{"compound": "Ag2PtF6", "space_group": "R-3", "system": "+2.25% shear strain between [1-100] and [0001]", "method": "r²SCAN", "static εr": 6.4}